First-principles data

compound  symmetry  case  functional  remark  result
GaSb3O6(010) slab  #36  -  r2SCAN  -  ionization energy 6.36 eV
Cu13Ge2(511) slab  #12  -  r2SCAN  -  γ_surf 1.30 J/m2
danburite (CaSi2B2O8)  -  Ar interstitial defect  the study of a defect (r2SCAN, against HSE06's band edges)  -  defect formation energy (DFE) with E_F at the center of the band gap, under defect-favoring growth conditions 3.62 eV; formation energy of the interstitial with the Fermi level at midgap, referenced to the pure element 3.62 eV
YPt5As  #123  -  r2SCAN  -  E_form -0.78 eV/atom
MgMn2SnO6  #146  -  r2SCAN+U  -  mean atomic volume 10.8 Å3/atom
Rb2Li2ZrSe4  #21  -  r2SCAN+rVV10  -  bulk modulus B_0 19 GPa
ZnBe2Se3  #9  -  HSE06  -  computed E_g 3.52 eV
Fe3Co4Si  #119  -  r2SCAN  57% if the elements aren't told apart  percentage area of the main crystallographic form in the equilibrium habit 34 %
double perovskite Ca2ScNbO6  -  -  r2SCAN  -  computed E_g 3.84 eV
Sc4Ir7Ga6(321) slab  #229  -  r2SCAN+rVV10  -  γ_surf 2.09 J/m2
rock-salt chromium nitride(100) slab  -  -  r2SCAN+U  -  γ_surf 1.78 J/m2
Pd5Au2Sb(116) slab  #139  -  r2SCAN  -  work function 4.94 eV
SrBiVO5(100) slab  #2  -  r2SCAN+rVV10  -  γ_surf 0.68 J/m2
barium digermanate  #64  -  G0W0 with the Bethe-Salpeter equation (from r2SCAN)  -  computed optical band gap (G0W0-BSE) 4.32 eV; energy of the lowest-lying direct excitonic state at the G₀W₀+BSE level 4.32 eV; computed E_b of the optical-gap exciton 0.32 eV
Sc3BC3  #123  -  r2SCAN  -  crystal density 3.50 g/cm³; energy above the convex hull of competing phases -5 meV atom⁻¹; cohesive energy per atom 6.55 eV/atom; total DOS at the Fermi energy 0.28 per eV per atom
Tm4HfN5  #87  neutral vacancy on the N sublattice, N-rich regime  r2SCAN  -  formation enthalpy 4.64 eV
Ti3AlN  #63  -  r2SCAN  -  shear modulus 111 GPa; elastic modulus 268 GPa
CdGa4Sb4Se  R3m  -  r2SCAN+rVV10  -  bulk modulus B_0 55 GPa
ordered Hf0.5Zr0.5Mo2  #216  -  r2SCAN  -  E_form -0.15 eV/atom
double perovskite Ba2YSbO6  Fm-3m  (311) surface  r2SCAN  may be polar  γ_surf 1.50 J/m2
YBiRu2O7  #74  -  r2SCAN  -  bulk modulus B_0 188 GPa
Be2Ge2AsP3  C2  (31-1) surface  r2SCAN  may be polar  γ_surf 1.20 J/m2
HoGaO3  Pnma  -  r2SCAN  -  bulk modulus B_0 206 GPa
BiCdS2Br  #12  -  r2SCAN+rVV10  -  shear modulus 23 GPa; elastic modulus 59 GPa
Zn8GaSi7Sb16  #82  -  HSEsol  -  crystal density 5.29 g/cm³; energy above the convex hull of competing phases 47 meV atom⁻¹
Rb2PbO3  #36  -  HSE06+D3  -  computed E_g 2.91 eV
titanium(IV) nitrate(001) slab  #14  -  r2SCAN+rVV10  -  γ_surf 0.13 J/m2
Y4ZrN5  I4/m  -  r2SCAN  -  crystal elongation from the Wulff construction 1; flatness of the Wulff construction 1.04; percentage area of the main crystallographic form in the equilibrium habit 66 %; mean surface energy of the equilibrium morphology 1.21 J/m2; nanoparticle formation energy (size 5 nm) -1.809 eV/atom; equilibrium morphology sphericity 0.81
RbNbN2  Pbca  -  r2SCAN  -  mean atomic volume 19.4 Å3/atom
LaOBr  P4/nmm  -  HSE06  -  net spin moment 0.00 μB per atom
BaSn3S4  #11  -  HSE06+D3  -  computed E_g 1.08 eV
Ba2CaPt4Bi4  #71  -  r2SCAN  -  mean atomic volume 28.3 Å3/atom